Simulation summary

DFT-PBEsol run on V4ZnC2P [P-6m2], on the lattice of V4AlC2P finished: basal-plane ρ_e-ph at 300 K = 29.98 μΩ·cm, ρ_c (phonon-limited, 300 K) = 34.53 μΩ·cm, e-ph coupling constant = 0.212, electronic mean free path at T = 300 K = 7.176 nm